First-principles data

crystal  system  functional  remark  quadrupole coupling C_Q of ¹⁷O [MHz]
amorphous InGaZnO4 quenched at 3 K/ps  O atom (bonded to 2 In and 2 Ga; 2.53 Å from the defect) at an O vacancy (charge +2; the missing O was bonded to 2 In and 1 Ga; nearest metals In at 2.0 Å, Ga at 2.1 Å, Ga at 2.5 Å, In at 2.7 Å and Ga at 3.3 Å)  LAK on r²SCAN geometries  such values missed their lab check; a learned potential made the glass  -2.22
a-GaZnO (Ga:Zn = 5:1)  O atom (bonded to 3 Ga; 1.57 Å from the defect) at interstitial H (charge +1; as a hydroxyl; nearest metals Ga at 2.5 Å, Ga at 2.6 Å, Ga at 2.6 Å, Ga at 2.7 Å and Ga at 3.3 Å)  LAK on r²SCAN geometries  such values missed their lab check; a learned potential made the glass; includes a lasting rearrangement of the glass  -2.91